DFT results

ωB97M-V without VV10//ωB97X-D3(BJ) run on gaseous Si(SH)2, name: bis(sulfanyl)silicon finished: magnitude of the dipole moment = 1.29 D
ωB97M-V//ωB97X-D3(BJ) run on gaseous GeMe3(OPh), name: trimethyl(phenoxy)germane finished: weight of C-centered 2p orbitals in the vertical-ionization hole orbital = 81 %, weight of O-centered 2p orbitals in the vertical-ionization hole orbital = 16 %, RMS radius of the vertically ionized orbital = 2.0 Å
r2SCAN + T-matrix and Boltzmann transport run on c-indium(III) oxide, Al_In defect, In position of site symmetry S6, charge state 0, defect density 1E20/cm³ (remark: this method missed its lab check) finished: mean phonon relaxation rate due to defect scattering at 0.5 THz = 0.014 ns⁻¹, mean phonon relaxation rate due to defect scattering at 1 THz = 0.22 ns⁻¹, mean phonon relaxation rate due to defect scattering at 1.5 THz = 1.1 ns⁻¹, mean phonon relaxation rate due to defect scattering at 2 THz = 3.7 ns⁻¹, mean phonon relaxation rate due to defect scattering at 3 THz = 29 ns⁻¹, mean phonon relaxation rate due to defect scattering at 4 THz = 34 ns⁻¹
r2SCAN+rVV10 on rescaled r2SCAN geometries run on ScAl (Pm-3m), migration of the Cl interstitial (remark: not checked against measurements) finished: migration barrier for 3D diffusion without ZPE correction = 1.45 eV, ZPE-corrected 3D migration barrier (ZPE from r2SCAN) = 1.43 eV
PBE0-D3(BJ)//ωB97X-D3(BJ) run on gaseous RuO2I2, name: diiododioxoruthenium (remark: not checked against measurements; probably a little low, as the bonds to iodine come out too short) finished: electron affinity at the fixed neutral geometry = 2.84 eV, anion vertical detachment energy = 3.46 eV
ωB97M-V//ωB97X-D3(BJ) run on gas-phase dissociation Mo(CO)2(PMe3)⁺ → Mo(CO)2 + PMe3⁺ (remark: not checked against measurements; a ground state's spin is unsure) finished: ΔE of dissociation at 0 K = 3.73 eV
RPBE on rescaled r2SCAN geometries run on TiSi2 (Fddd), free-standing 0.62 nm thick (010) film, with a the shortest axis and c the longest, 9 atomic layers, both faces Si-terminated and cut 0.72 Å above the next Ti layer finished: Fermi-level DOS per atom = 0.602 states/(eV atom)
scalar-relativistic CCSD(T) run on an isolated pair of neutral Co and Sn atoms, lowest electronic state found, head-on collision, by centre-of-mass energy (remark: not checked against measurements) finished: distance of closest approach at 10 eV = 1.597 Å, distance of closest approach at 30 eV = 1.364 Å, distance of closest approach at 300 eV = 0.855 Å
r2SCAN run on niobium (Im-3m), migration of the Si interstitial finished: Bader charge of Si in the lowest-energy configuration = -1.11 e, m_Si, lowest-energy state = 0.0 μ_B, ΔV_rel (ground state) = 21.0 Å^3, shortest Si-Nb distance in the lowest-energy state = 2.32 Å
transition-state theory on r2SCAN+rVV10 run on clean TiN(100) surface, reaction Mo(PhEt)2 → Mo(PhEt)* + PhEt* (Mo(PhEt)2 = bis(ethylbenzene)molybdenum) at a full inhibitor layer of pyridine (bound by pyridine → C5H4N* + ½ H2; 4.5 per nm²), less one molecule per cell,, surface cell area 1.78 nm², p = 10 Pa (remark: not checked against measurements; a structure isn't fully relaxed; from a constrained structure, not a true saddle; the final products' energy is unknown; with estimated vibrations) finished: log10 of the site-normalized net reaction rate in s⁻¹ at 150 °C, with competing channels neglected = -56.3, log10 of the site-normalized net reaction rate in s⁻¹ at 250 °C, with competing channels neglected = -45.9, log10 of the site-normalized net reaction rate in s⁻¹ at 350 °C, with competing channels neglected = -38.8
r2SCAN run on amorphous In-Ga-Zn-O (In:Ga:Zn = 2:2:1), O atom (bonded to 1 In, 1 Ga and 1 Zn; 3.97 Å from the defect) at interstitial H (charge -1; as H on metal; nearest metals In at 2.0 Å, Ga at 2.1 Å, In at 2.2 Å, Ga at 2.6 Å and Ga at 3.0 Å) (remark: not checked against measurements; a learned potential made the glass; usually not the lowest form at this charge; without the cell's charged background, about 0.2 eV higher per unit of positive charge; with the core hole its sign may differ) finished: O 1s binding energy shift without final-state effects, relative to the O average in the defect-free film = -0.48 eV, change in the atom's initial-state O 1s binding energy on introducing the defect = -0.24 eV
r2SCAN run on amorphous In-Ga-Zn oxide (In:Ga:Zn = 2:1:1), O atom (bonded to 1 In, 1 Ga and 2 Zn; 2.70 Å from the defect) at interstitial H (charge +1; as a hydroxyl; nearest metals Zn at 2.3 Å, Ga at 2.4 Å, Zn at 2.9 Å, Zn at 3.0 Å and In at 3.0 Å) (remark: such values missed their lab check; a learned potential made the glass; the structure isn't a minimum in HSE06) finished: ¹⁷O NMR quadrupolar coupling parameter C_Q = 1.01 MHz, electric field gradient asymmetry parameter = 0.82